DFT results

Within PBEsol, the (100) surface of Re2SiGe in P21 (14.5 Å film) is found to have a surface energy of 2.16 J/m².